DFT results

- GeHfO8SiZr (space group I-4): GGA-PBE energy of mixing from HfZrGe2O8 and HfZrSi2O8 in the I-4 structure 5.822 meV/atom